First-principles data

Crystal; Space group; System; Method; Remark; Result
η-Fe5Si3; -; Mo replacing Fe (15-fold site), 1 in every 20 substituted; r2SCAN; doubtful: the cells may differ in a second way, such as a distortion that only some of them made, so their differences needn't come from the stated change; "lattice parameter c 4.665 Å; average bond length at the dopant site (15 nearest neighbors) 2.754 Å; volume change per atom 1.924 %"
1T-PtS2; P-3m1; V substituting for Pt, 25% V; r²SCAN+D3(BJ); doubtful; lattice parameter c 5.089 Å